DFT results

formula & symmetry & theory & calculated E$_{gap}$ [eV] \\
\hline
tetragonal AgLaOTe & P4/nmm & GW (G₀W₀@r2SCAN) & 2.6 \\
tetragonal Ce$_2$CaPN$_5$ & I4/mcm & r²SCAN & 0.6 \\
AcNi2Ir3 & P6/mmm & HSE06 & 0.0 \\
orthorhombic IrNiHf & Cmcm & r²SCAN & 0.0 \\
orthorhombic ZrNiTe$_2$ & Cmce & HSE06 & 0.0 \\
monoclinic NpSe$_2$I$_2$ & C2/m & HSE06 & 1.6 \\
monoclinic TaCoTe$_3$ & P2$_1$/m & HSE06 & 0.0 \\
tetragonal TiCuF$_6$ & I4/mmm & r2SCAN+U & 3.0 \\